{"formula": "rhombohedral Ca2Ni17", "sg": "No. 166", "xc": "DFT (r2SCAN)", "crystal density [g cm⁻³]": 7.64, "energy relative to the most stable decomposition products [meV per atom]": 13, "crystal binding energy relative to isolated atoms [eV atom⁻¹]": 4.40, "N(E_F) [per eV per atom]": 0.93}
{"formula": "rhombohedral Ni8Zn3Ga3Sn10", "sg": "No. 160", "xc": "DFT (r2SCAN)", "crystal density [g cm⁻³]": 8.04, "energy relative to the most stable decomposition products [meV per atom]": 26, "crystal binding energy relative to isolated atoms [eV atom⁻¹]": 3.64, "N(E_F) [per eV per atom]": 0.33}
{"formula": "tetragonal La3Al2N3", "sg": "No. 139", "xc": "DFT (r2SCAN)", "crystal density [g cm⁻³]": 5.82, "energy relative to the most stable decomposition products [meV per atom]": 108, "crystal binding energy relative to isolated atoms [eV atom⁻¹]": 5.37, "N(E_F) [per eV per atom]": 0.29}
{"formula": "monoclinic K15In7Ir8O30", "sg": "No. 12", "xc": "DFT (r2SCAN)", "crystal density [g cm⁻³]": 6.93, "energy relative to the most stable decomposition products [meV per atom]": 44, "crystal binding energy relative to isolated atoms [eV atom⁻¹]": 4.28}